First-principles data

Formula & Symmetry & Theory & Atomic volume [Å³ per atom] \\
\hline
monoclinic LuSbAs & C2 & SevenNet-0 (machine-learned potential) & 24 \\